DFT results

N + Na system (two neutral atoms in free space), lowest electronic state found by scalar-relativistic r²SCAN → relative energy E_rel of the second-lowest vs. the lowest electronic configuration found at 0.2 Å 0.56 eV, relative energy E_rel of the second-lowest vs. the lowest electronic configuration found at 0.25 Å 0.45 eV, relative energy E_rel of the second-lowest vs. the lowest electronic configuration found at 0.3 Å 0.50 eV, relative energy E_rel of the second-lowest vs. the lowest electronic configuration found at 0.35 Å 0.52 eV, relative energy E_rel of the second-lowest vs. the lowest electronic configuration found at 0.4 Å 0.36 eV, relative energy E_rel of the second-lowest vs. the lowest electronic configuration found at 0.45 Å 0.17 eV